compound; system; functional; remark; mean energy of the lowest minority-spin V d level in the conduction band (above the valence band edge) [eV]; bottom of the lowest minority-spin V d level in the conduction band (above the valence band edge) [eV]; top of the lowest minority-spin V d level in the conduction band (above the valence band edge) [eV]; filling of the lowest minority-spin V d level in the conduction band [%]; share on V of the lowest minority-spin V d level in the conduction band [%]
SnO2:V (P42/mnm, 4.17% of the Sn sublattice, [V] = 1.1×10²¹ cm⁻³); periodic array of neutral dopants, at the undoped r2SCAN lattice, no spin-orbit coupling; HSE06 on r2SCAN geometries; not checked against measurements; 4.35; 4.20; 4.47; 0.0; 85